DFT results

crystal & space group & case & functional & result \\
\hline
α-beryllium sulfate & - & (001)-plane biaxial strain: +2% & PBEsol & c$_{33}$ 82.39 GPa; c$_{44}$ 31.10 GPa; total energy per atom referenced to zero strain 0.961 meV/atom; direction-averaged in-plane stress σ$_{ip}$ (positive for tension) 0.885 GPa; polycrystalline Poisson's ratio ν (Hill average) 0.102; longitudinal wave speed c$_{L}$ in a polycrystal 5.495 km s⁻¹ \\
AlWRuC & P-6m2 & - & PBEsol & c$_{33}$ 483.1 GPa; c$_{44}$ 63.32 GPa; polycrystalline Poisson's ratio ν (Hill average) 0.326; longitudinal wave speed c$_{L}$ in a polycrystal 5.974 km s⁻¹; v$_{t}$ (polycrystal) 3.039 km s⁻¹; elastic Debye temperature θ$_{D}$ 441.6 K \\
TiSiC2 & R3m & +1.5% biaxial strain in the (0001) plane & PBEsol & c$_{33}$ 348.8 GPa; c$_{44}$ 35.13 GPa; total energy per atom referenced to zero strain 6.234 meV/atom; direction-averaged in-plane stress σ$_{ip}$ (positive for tension) 5.748 GPa; polycrystalline Poisson's ratio ν (Hill average) 0.321; longitudinal wave speed c$_{L}$ in a polycrystal 8.757 km s⁻¹ \\
hexagonal TaVMoP$_{3}$ & #174 & - & PBEsol & c$_{33}$ 441.0 GPa; c$_{44}$ 203.7 GPa; direction-averaged Drude plasma frequency 3.556 eV; ω$_{p}$ (basal plane) 3.448 eV; bare c-axis plasma frequency ω$_{p}$,c 3.761 eV; directionally averaged resistivity–mean free path product 15.10 10⁻¹⁶ Ω m² \\
3R-silver indium oxide & - & (0001)-plane biaxial strain: +0.5% & PBEsol & c$_{33}$ 314.0 GPa; c$_{44}$ 11.52 GPa; total energy per atom referenced to zero strain 0.271 meV/atom; direction-averaged in-plane stress σ$_{ip}$ (positive for tension) 0.964 GPa; polycrystalline Poisson's ratio ν (Hill average) 0.381 \\
tetragonal In$_{4}$P$_{3}$Sb & #121 & - & LDA & c$_{33}$ 90.59 GPa; c$_{44}$ 40.71 GPa; polycrystalline Poisson's ratio ν (Hill average) 0.294; hardness (Vickers, empirical estimate) 4.640 GPa; longitudinal wave speed c$_{L}$ in a polycrystal 4.470 km s⁻¹; v$_{t}$ (polycrystal) 2.416 km s⁻¹ \\
trigonal GeSi$_{7}$ & #156 & - & PBEsol & c$_{33}$ 206.1 GPa; c$_{44}$ 46.67 GPa; polycrystalline Poisson's ratio ν (Hill average) 0.231; hardness (Vickers, empirical estimate) 8.977 GPa; longitudinal wave speed c$_{L}$ in a polycrystal 7.863 km s⁻¹; v$_{t}$ (polycrystal) 4.651 km s⁻¹ \\
hexagonal ZrWAlC & #186 & - & PBEsol & c$_{33}$ 303.4 GPa; c$_{44}$ 137.7 GPa; polycrystalline Poisson's ratio ν (Hill average) 0.227; longitudinal wave speed c$_{L}$ in a polycrystal 6.097 km s⁻¹; v$_{t}$ (polycrystal) 3.623 km s⁻¹; elastic Debye temperature θ$_{D}$ 487.7 K \\